DFT results

Q: What does r²SCAN+rVV10 give for MoCoPd3P5 (P21)?
A: The density ρ is 7.32 g/cm^3, the signed distance to the hull of all other phases (positive above) is 104 meV per atom, the E_coh per atom is 4.67 eV per atom and the electronic density of states at the Fermi level N(EF) is 0.30 per eV per atom.

Q: What does DFT-r2SCAN give for YCr2ZrO6 (P21)?
A: The density ρ is 5.98 g/cm^3, the signed distance to the hull of all other phases (positive above) is 130 meV per atom and the E_coh per atom is 6.39 eV per atom.

Task: estimate the DFT-r2SCAN result for TiCr2In (Pmma).
Answer: density ρ 6.80 g/cm^3, signed distance to the hull of all other phases (positive above) 93 meV per atom, E_coh per atom 3.55 eV per atom and electronic density of states at the Fermi level N(EF) 0.34 per eV per atom

Q: What does DFT-r2SCAN give for ScCuGe (F-43m)?
A: The density ρ is 5.82 g/cm^3, the signed distance to the hull of all other phases (positive above) is 75 meV per atom, the E_coh per atom is 4.57 eV per atom and the electronic density of states at the Fermi level N(EF) is 0.10 per eV per atom.

Task: estimate the r²SCAN+rVV10 result for Mg2CrBi (P2/m).
Answer: density ρ 5.51 g/cm^3, signed distance to the hull of all other phases (positive above) 89 meV per atom, E_coh per atom 2.59 eV per atom and electronic density of states at the Fermi level N(EF) 0.20 per eV per atom

Task: estimate the r²SCAN+rVV10 result for Ag2PtMoTe6 (P-3).
Answer: density ρ 8.19 g/cm^3, signed distance to the hull of all other phases (positive above) 41 meV per atom, E_coh per atom 3.55 eV per atom and electronic density of states at the Fermi level N(EF) 0.26 per eV per atom

Q: What does r²SCAN+U+rVV10 give for Mg4Co8Si16O39ClF9 (P1)?
A: The density ρ is 2.91 g/cm^3 and the signed distance to the hull of all other phases (positive above) is 36 meV per atom.

Experimentally, BeTe (F-43m) has a density of 5.09 g/cm³ and a cohesive energy of 661 kJ/mol (heats of formation).
Q: What does DFT-r2SCAN give for wurtzite beryllium telluride?
A: The density ρ is 5.01 g/cm^3, the signed distance to the hull of all other phases (positive above) is 6 meV per atom and the E_coh per atom is 3.49 eV per atom.

Task: estimate the DFT-r2SCAN result for TiFe4ZnSi2 (P4/mmm).
Answer: density ρ 7.18 g/cm^3, signed distance to the hull of all other phases (positive above) 146 meV per atom, E_coh per atom 4.48 eV per atom and electronic density of states at the Fermi level N(EF) 0.44 per eV per atom

Q: What does r²SCAN+rVV10 give for ZnTiSb2O6 (P-1)?
A: The density ρ is 5.58 g/cm^3, the signed distance to the hull of all other phases (positive above) is 8 meV per atom and the E_coh per atom is 5.00 eV per atom.

Task: estimate the DFT-r2SCAN result for YMo4N5 (P2/c).
Answer: density ρ 7.44 g/cm^3, signed distance to the hull of all other phases (positive above) 45 meV per atom, E_coh per atom 5.87 eV per atom and electronic density of states at the Fermi level N(EF) 0.25 per eV per atom

Q: What does r²SCAN+rVV10 give for FeV3S4Cl4 (Cc)?
A: The density ρ is 3.35 g/cm^3, the signed distance to the hull of all other phases (positive above) is 37 meV per atom and the E_coh per atom is 4.39 eV per atom.